AlTa₅ (space group C2/m), at 9 GPa
functional: BEEF-vdW
density of states within about 0.2 eV of the Fermi level: 0.777 states/eV per atom

IrCr₃ (space group Immm)
functional: TM
density of states within about 0.2 eV of the Fermi level: 1.081 states/eV per atom
mean Fermi velocity: 2.936 10⁵ m/s

InCd₆Sb (space group I4/mmm)
functional: OFR2
remark: doubtful
density of states within about 0.2 eV of the Fermi level: 0.451 states/eV per atom

Zr2TiGe6 (space group C222)
functional: BLYP
density of states within about 0.2 eV of the Fermi level: 0.531 states/eV per atom

Al₃RhPt₂ (space group P4/mmm)
functional: hybrid DFT (HSE06)
density of states within about 0.2 eV of the Fermi level: 0.260 states/eV per atom

GaAu₆Pd (space group I4/mmm)
functional: DFT-PBEsol
density of states within about 0.2 eV of the Fermi level: 0.303 states/eV per atom
shear modulus (Hill average): 30.37 GPa
Young's modulus (Hill average): 85.90 GPa
elastic constant C11: 197.8 GPa
elastic constant C12: 167.6 GPa
elastic constant C13: 149.4 GPa

ordered In₀.₆Ga₀.₄Bi (space group P4/mmm)
functional: DFT-PBEsol
remark: doubtful
density of states within about 0.2 eV of the Fermi level: 0.517 states/eV per atom

HgGe₃C₂ (space group P3m1)
functional: SG4
density of states within about 0.2 eV of the Fermi level: 0.272 states/eV per atom

ordered NiSi₀.₂₅Ge₀.₇₅ (space group Pm), +1.5% biaxial strain in the (010) plane
functional: revTPSS
density of states within about 0.2 eV of the Fermi level: 0.296 states/eV per atom

CoFe6 (space group R-3m), on the lattice of CoCu6
functional: vdW-DF2
density of states within about 0.2 eV of the Fermi level: 1.630 states/eV per atom
spin polarisation near the Fermi level: 19.64 %
largest spin moment on one atom: 1.636 μB

TaSe2 (space group R-3m)
functional: HSE06+D3(BJ)
density of states within about 0.2 eV of the Fermi level: 0.426 states/eV per atom
mean Fermi velocity: 6.269 10⁵ m/s

CuIr₂Zr₃ (space group P4/mmm), on the lattice of Zr3Co2Cu
functional: vdW-DF-cx
density of states within about 0.2 eV of the Fermi level: 0.727 states/eV per atom

Zn₂Ga₂Co₃ (space group R3̄m), on the lattice of Co3Ga2Al2
functional: DFT-PBEsol
remark: doubtful: the average over energy may be far from the value at the Fermi level itself, and can even change the other way
density of states within about 0.2 eV of the Fermi level: 0.817 states/eV per atom

Bi₂SnHg (space group Fm3̄m)
functional: DFT-PBEsol
remark: doubtful
density of states within about 0.2 eV of the Fermi level: 0.644 states/eV per atom
mean Fermi velocity: 8.360 10⁵ m/s

Fe₂TaB₄ (space group Immm)
functional: MS-B86bl
density of states within about 0.2 eV of the Fermi level: 0.330 states/eV per atom
spin polarisation near the Fermi level: -38.26 %
largest spin moment on one atom: 1.089 μB

ZrInSn (space group Cmcm)
functional: BEEF-vdW
density of states within about 0.2 eV of the Fermi level: 0.523 states/eV per atom

SnMn₈ (space group I4/mmm), +2% uniaxial strain along [001], other dimensions held
functional: OFR2
density of states within about 0.2 eV of the Fermi level: 1.149 states/eV per atom

FeRh₅ (space group P4/mmm), at 5 GPa
functional: optB88-vdW
remark: not the ground state
density of states within about 0.2 eV of the Fermi level: 1.247 states/eV per atom
spin polarisation near the Fermi level: 3.96 %
largest spin moment on one atom: 2.382 μB

Zr2Co2Cu (space group C2/c)
functional: r2SCAN+rVV10
density of states within about 0.2 eV of the Fermi level: 0.923 states/eV per atom

Ta₂VSi₂ (space group P4/mbm)
functional: DFT (r2SCAN)
density of states within about 0.2 eV of the Fermi level: 0.634 states/eV per atom

HoSeH (space group P6̄m2)
functional: DFT (LDA)
remark: not the ground state
density of states within about 0.2 eV of the Fermi level: 4.438 states/eV per atom
mean Fermi velocity: 0.252 10⁵ m/s
spin polarisation near the Fermi level: -98.52 %
largest spin moment on one atom: 3.797 μB

Y2SnC (space group P63/mmc), -2.4% uniaxial strain along [11-20]
functional: DFT (r2SCAN)
density of states within about 0.2 eV of the Fermi level: 0.333 states/eV per atom
energy relative to the unstrained cell: 6.104 meV/atom
uniaxial stress, positive in tension: -3.568 GPa

LuNiGa5 (space group P4/mmm), +4.5% biaxial strain in the (001) plane
functional: DFT (LDA)
density of states within about 0.2 eV of the Fermi level: 0.405 states/eV per atom

Ag₃Co₄ (space group I4/mmm)
functional: DFT-PBEsol
density of states within about 0.2 eV of the Fermi level: 0.743 states/eV per atom
spin polarisation near the Fermi level: -59.50 %
largest spin moment on one atom: 1.698 μB

WMo5N3 (space group P3m1), +2% biaxial strain in the (0001) plane
functional: hybrid DFT (HSE06)
density of states within about 0.2 eV of the Fermi level: 0.413 states/eV per atom
energy relative to the unstrained cell: 18.36 meV/atom
mean in-plane stress, positive in tension: 11.87 GPa

B19 PtMo, +1.5% biaxial strain in the (001) plane
functional: mBEEF
density of states within about 0.2 eV of the Fermi level: 0.682 states/eV per atom
mean Fermi velocity: 3.833 10⁵ m/s
energy relative to the unstrained cell: 12.54 meV/atom
mean in-plane stress, positive in tension: 8.949 GPa

cubic Laves phase Pt₂Pu
functional: HISS
density of states within about 0.2 eV of the Fermi level: 0.716 states/eV per atom
spin polarisation near the Fermi level: 64.98 %
largest spin moment on one atom: 5.024 μB

RhNi3Pd2 (space group P4/mmm)
functional: DFT (r2SCAN)
density of states within about 0.2 eV of the Fermi level: 1.053 states/eV per atom
spin polarisation near the Fermi level: -69.43 %
largest spin moment on one atom: 0.993 μB

Si₄Se₅O (space group C2/m)
functional: optB86b-vdW
density of states within about 0.2 eV of the Fermi level: 0.331 states/eV per atom

PbRuLa (space group P4/nmm), on the lattice of LaRuGe
functional: optB88-vdW
density of states within about 0.2 eV of the Fermi level: 0.974 states/eV per atom

Ga₂Rh₃Ca (space group P6/mmm)
functional: optB88-vdW
density of states within about 0.2 eV of the Fermi level: 0.502 states/eV per atom

Pt₇Mn (space group I4/mmm), on the lattice of TiPt7
functional: DFT-PBEsol
density of states within about 0.2 eV of the Fermi level: 1.100 states/eV per atom
spin polarisation near the Fermi level: 22.86 %
largest spin moment on one atom: 3.668 μB